Calculated properties

crystal  symmetry  case  functional  remark  result  expt.
WMoTe4  -  antimony incorporated on the tellurium sublattice (site 2 of 4) in a sheet, 1 in every 24 substituted  GGA-PBE  -  density of states within about 0.4 eV of the Fermi energy 0.289 states/eV per atom  -
t-BaSnF4  -  -  PBE+D3(BJ)  -  lattice constant a 4.405 Å; c-axis lattice parameter 10.88 Å; density 5.223 g/cm3; mean nearest-neighbor separation 2.347 Å; average layer-to-layer distance 10.88 Å  a = 4.356 Å (powder, X-ray diffraction), density = 5.15 g/cm³ (tetragonal, X-ray density)
InSbSeTe2  R3m  -  vdW-DF-C09  -  cell volume per atom 29.8 Å^3/atom  -
zincite (ZnO)  -  (10-10) facet, 8.5 Å slab  HSE06@PBE  -  electron affinity χ 4.56 eV  electron affinity = 4.6 eV (single crystal, (10-10) face, sputtered and annealed, extrapolated to time zero after annealing, ARUPS)
B2 IrAl  Pm-3m  (110) surface, 12.7 Å film  GGA-PBEsol  -  WF 5.12 eV  -
Pt2Sn3  P63/mmc  bismuth incorporated on the tin sublattice (6-fold site), dopant: Bi, 16.7%  r²SCAN  doubtful  density of states within about 0.4 eV of the Fermi energy 0.368 states/eV per atom  -
SnMoS4  P-6m2  vanadium incorporated on the molybdenum sublattice, 1 in every 4 substituted  r2SCAN+rVV10  -  calculated ε(lowest unoccupied) − ε(highest occupied) 0.000 eV  -
SnGeO4  Cmmm  -  GGA-PBEsol  -  formation energy per atom -1.71 eV atom⁻¹  -
Cd2Zn3S5  R3m  (11-20) surface, 3.9 Å film  GGA-PBEsol  -  electron affinity χ 3.57 eV  -
GaAlP2  Cm  under +0.8% of biaxial strain in the (001) plane ({311} on the underlying cubic axes)  GGA-PBEsol  -  lattice constant a 12.89 Å; b-axis lattice constant 3.891 Å; c-axis lattice parameter 6.644 Å  -
HfO2  -  (001) slab, ~8 Å thick, outermost Hf replaced by Zr  GGA-PBE  -  ionization potential (IP) 5.06 eV  -
WMoS2Te2  Cm  two-dimensional (2D) nanosheet, 1-layer-thick film  rev-vdW-DF2  -  electron effective mass m* 0.50 mₑ  -